r2SCAN with HSE06 band edges predicts that a N interstitial defect (Nᵢ) in macedonite (PbTiO₃) (remark: a lower state may be missing) has a no-phonon line energy for hole trapping by the defect in charge state -1 of 1.58 eV, a lattice reorganization energy λ (h⁺ capture, initial q = -1) of 0.74 eV, a mean phonon energy ħω for hole capture at q = -1 of 67 meV, a Huang–Rhys factor S (lower bound, hole capture, q = -1) of 11.1, a classical hole capture barrier from the configuration coordinate diagram (initial charge -1) of 0.24 eV and a full width at half maximum of the emission band at 300 K for hole capture at charge -1 of 0.56 eV.
DD-RSH-CAM gives a K interstitial defect (Kᵢ) in anatase (TiO₂) (remark: a lower state may be missing; this method missed its lab check on levels) a no-phonon line energy for hole trapping by the defect in charge state 0 of 4.21 eV, a lattice reorganization energy λ (h⁺ capture, initial q = 0) of 1.02 eV, a mean phonon energy ħω for hole capture at q = 0 of 87 meV, a Huang–Rhys factor S (lower bound, hole capture, q = 0) of 11.7, a classical hole capture barrier from the configuration coordinate diagram (initial charge 0) of 2.49 eV and a free-to-bound emission peak (radiative hole capture, initial q = 0) of 3.19 eV.
DD-RSH-CAM predicts that C at the Al position (C_Al) in alpha-Al₂O₃ (remark: this method missed its lab check on levels) has a no-phonon line energy for hole trapping by the defect in charge state 0 of 6.19 eV, a lattice reorganization energy λ (h⁺ capture, initial q = 0) of 2.49 eV, a mean phonon energy ħω for hole capture at q = 0 of 101 meV, a Huang–Rhys factor S (lower bound, hole capture, q = 0) of 24.8, a classical hole capture barrier from the configuration coordinate diagram (initial charge 0) of 1.37 eV and a free-to-bound emission peak (radiative hole capture, initial q = 0) of 3.70 eV.
r2SCAN with HSE06 band edges + a polaron self-interaction correction predicts that Sb on Si's site in Si2ON2 (space group Cmc21) (remark: a charge may not be stable; this method missed its lab check on levels) has a ZPL (e⁻ capture at q = 0) of 3.05 eV, a relaxation energy E_rel (electron capture, initial charge 0) of 1.21 eV, an average phonon energy for electron capture in charge state 0 of 79 meV, a lower bound on the Huang–Rhys factor S for electron capture in charge state 0 of 15.4, a classical energy barrier to non-radiative electron capture by the defect in charge state 0 of 0.70 eV and a full width at half maximum of the emission band at 300 K for electron capture at charge 0 of 0.76 eV.
hybrid DFT (HSE06) gives Br on Ge's site in GeSi3 (space group P-4m2) (an ordered alloy) (remark: a charge may not be stable; this method missed its lab check on levels) a ZPL (e⁻ capture at q = +2) of 0.68 eV, a relaxation energy E_rel (electron capture, initial charge +2) of 0.02 eV, a free-to-bound emission peak (radiative electron capture, initial q = +2) of 0.66 eV and a full width at half maximum of the emission band at 300 K for electron capture at charge +2 of 0.08 eV.
r2SCAN with HSE06 band edges predicts that F at the O position (F_O) in alpha-quartz GeO₂ (space group No. 152) (remark: this method missed its lab check on levels) has a no-phonon line energy for hole trapping by the defect in charge state -1 of 3.63 eV, a lattice reorganization energy λ (h⁺ capture, initial q = -1) of 1.93 eV, a mean phonon energy ħω for hole capture at q = -1 of 36 meV, a classical hole capture barrier from the configuration coordinate diagram (initial charge -1) of 0.38 eV and a full width at half maximum of the emission band at 300 K for hole capture at charge -1 of 0.80 eV.
hybrid DFT (HSE06) predicts that Al at the Ge position (Al_Ge) in ordered GeSe₀.₇₅S₀.₂₅ (space group No. 2) (ordered alloy, Wyckoff 2i, site coordination 1 S + 2 Se, d_avg = 2.53 Å) (remark: a charge may not be stable; not checked against measurements) has a ZPL (e⁻ capture at q = 0) of 0.75 eV, a relaxation energy E_rel (electron capture, initial charge 0) of 0.48 eV, an average phonon energy for electron capture in charge state 0 of 21 meV, a lower bound on the Huang–Rhys factor S for electron capture in charge state 0 of 22.7 and a classical energy barrier to non-radiative electron capture by the defect in charge state 0 of 0.04 eV.
DD-RSH-CAM gives Cr on Hf's site in HfZrO4 (space group P-1) (an ordered alloy) (remark: this method missed its lab check on levels) a no-phonon line energy for hole trapping by the defect in charge state -2 of 4.97 eV, a lattice reorganization energy λ (h⁺ capture, initial q = -2) of 2.27 eV, a mean phonon energy ħω for hole capture at q = -2 of 49 meV, a Huang–Rhys factor S (lower bound, hole capture, q = -2) of 46.1, a classical hole capture barrier from the configuration coordinate diagram (initial charge -2) of 0.80 eV and a free-to-bound emission peak (radiative hole capture, initial q = -2) of 2.69 eV.
r2SCAN+rVV10 with HSE06 band edges predicts that an O interstitial defect (Oᵢ) in As1 Ge1 Se1 (space group No. 52) (remark: a lower state may be missing) has a no-phonon line energy for hole trapping by the defect in charge state -2 of 1.62 eV, a lattice reorganization energy λ (h⁺ capture, initial q = -2) of 0.77 eV and a full width at half maximum of the emission band at 300 K for hole capture at charge -2 of 0.47 eV.
DD-RSH-CAM predicts that P on Zn's site in ZnTe (space group F-43m) has a ZPL (e⁻ capture at q = +1) of 1.48 eV, a relaxation energy E_rel (electron capture, initial charge +1) of 0.87 eV, an average phonon energy for electron capture in charge state +1 of 22 meV, a lower bound on the Huang–Rhys factor S for electron capture in charge state +1 of 39.9, a classical energy barrier to non-radiative electron capture by the defect in charge state +1 of 0.11 eV and a free-to-bound emission peak (radiative electron capture, initial q = +1) of 0.61 eV.
hybrid DFT (HSE06) predicts that As on N's site in GaAl7N8 (space group Cm) (an ordered alloy, on the 2a site with 3 Al + 1 Ga neighbours at a mean 1.91 Å) has a ZPL (e⁻ capture at q = +1) of 4.03 eV, a relaxation energy E_rel (electron capture, initial charge +1) of 0.65 eV, an average phonon energy for electron capture in charge state +1 of 69 meV, a lower bound on the Huang–Rhys factor S for electron capture in charge state +1 of 9.5, a classical energy barrier to non-radiative electron capture by the defect in charge state +1 of 4.40 eV and a free-to-bound emission peak (radiative electron capture, initial q = +1) of 3.38 eV.
DD-RSH-CAM predicts that Hf at the Ta position (Hf_Ta) in B-Ta₂O₅ (space group No. 15) (remark: this method missed its lab check on levels) has a ZPL (e⁻ capture at q = 0) of 3.94 eV, a relaxation energy E_rel (electron capture, initial charge 0) of 1.73 eV, an average phonon energy for electron capture in charge state 0 of 50 meV, a lower bound on the Huang–Rhys factor S for electron capture in charge state 0 of 35.0, a classical energy barrier to non-radiative electron capture by the defect in charge state 0 of 0.70 eV and a free-to-bound emission peak (radiative electron capture, initial q = 0) of 2.20 eV.